First-principles data

Crystal	Symmetry	Theory	Result
NaMg6GaS8	Fm-3m	the study of doping limits (r2SCAN, against HSE06's band edges)	p-type Fermi-level pinning energy above the valence-band maximum 1.06 eV; CBM energy minus n-type Fermi-level pinning energy 0.78 eV; minimum of the electron and hole doping limits 0.78 eV
ZnMoN2	R3m	the study of doping limits (r2SCAN, against HSE06's band edges)	p-type Fermi-level pinning energy above the valence-band maximum -0.46 eV; CBM energy minus n-type Fermi-level pinning energy 0.97 eV
Cs2PdS	Cmcm	the study of doping limits (r2SCAN, against HSE06's band edges)	p-type Fermi-level pinning energy above the valence-band maximum -1.80 eV; CBM energy minus n-type Fermi-level pinning energy 0.58 eV
GaHfLiPt	F-43m	the study of doping limits (r2SCAN+rVV10, against HSE06's band edges)	p-type Fermi-level pinning energy above the valence-band maximum -0.42 eV; CBM energy minus n-type Fermi-level pinning energy 0.84 eV